Simulation summary

When SrNb2Se4 in P212121 is calculated with the study of doping limits (r²SCAN, against HSE06's band edges), the p-type doping limit above the VBM is -1.36 eV and the n-type Fermi-level limit below E$_{C}$ is 1.13 eV. We ran r²SCAN on Al$_{2}$Be$_{3}$O$_{8}$Sr$_{2}$ in Pmn2$_{1}$ and found that its cell volume per atom is 11 Å3/atom.